Formula	Space group	Case	Theory	Result	observed
F2K3NaO6P2	No. 164	neutral antisite Na on the K sublattice (20-fold site), 28-atom cell	DFT-r2SCAN	computed max. energy gap near EF 5.293 eV; computed occupied-unoccupied gap 5.293 eV	-
ordered Sn0.25Si0.25Ge0.5	No. 38	-	HSE12	computed max. energy gap near EF 0.719 eV; computed occupied-unoccupied gap 0.719 eV	-
strontium tin hafnium oxide SrSnHf2O6	No. 146	-	sX-LDA	computed max. energy gap near EF 3.778 eV; computed occupied-unoccupied gap 3.778 eV	-
gamma-O3W	-	-	DFT-r2SCAN	computed max. energy gap near EF 2.099 eV; computed occupied-unoccupied gap 2.099 eV	band gap 2.6 eV (n-type)
ordered Hf0.4Zr0.6Se2	No. 2	-	DFT (LDA)	computed max. energy gap near EF 0.320 eV; computed occupied-unoccupied gap 0.320 eV	-
magnesium cadmium zinc oxide MgCdZn3O5	No. 8	neutral O vacancy (site 4 of 5), 30-atom cell	optB88-vdW	computed max. energy gap near EF 1.799 eV; computed occupied-unoccupied gap 1.799 eV	-
calcium vanadium oxide CaV2O5	No. 59	In-on-Ca substitution, 1 in 4	DFT-HSE06	computed max. energy gap near EF 1.538 eV; computed occupied-unoccupied gap 0.711 eV; total magnetization of the cell 1 μB; largest atomic spin magnetic moment 0.784 μB	-
lithium scandium rhodium antimonide LiScRhSb	No. 216	Pd-on-Rh substitution, 1 in 8	r²SCAN+rVV10	computed max. energy gap near EF 0.938 eV; computed occupied-unoccupied gap 0.000 eV	-
FeO5PZn	No. 2	-	DFT-HSE06	computed max. energy gap near EF 3.380 eV; computed occupied-unoccupied gap 3.380 eV; largest atomic spin magnetic moment 4.102 μB	-
Al2AsGa2P3	No. 1	-	MN12-SX	computed max. energy gap near EF 2.062 eV; computed occupied-unoccupied gap 2.062 eV	-
orthorhombic S3Sb2	-	Mo-on-Sb substitution (5-fold site), 1 in 16	rVV10	computed max. energy gap near EF 0.344 eV; computed occupied-unoccupied gap 0.344 eV	undoped S3Sb2 (antimonite, Pnma): band gap 1.7 eV
stannite-type Cu2GeHgS4	-	Re-on-Ge substitution, 1 in 4	PBE0	computed max. energy gap near EF 1.060 eV; computed occupied-unoccupied gap 1.060 eV; total magnetization of the cell 1 μB; largest atomic spin magnetic moment 0.551 μB	undoped Cu2GeHgS4 (high-temperature orthorhombic, Pmn21): band gap 1.6 eV